Simulation summary

We ran DFT (PBE) on CdGeNAs (space group P3m1) (at 2 GPa) and found that its calculated energy band gap is 0.00 eV. We ran DFT-LDA on ordered GaAs0.2Sb0.8 (space group P4/mmm) and found that its D_calc is 7.198 g/cm3, its avg. NN distance r_NN is 2.942 Å, its unit-cell parameter a is 3.641 Å, its unit-cell parameter c is 15.85 Å and its mean distance d_avg of the 14 nearest atoms from the Ga site is 3.222 Å.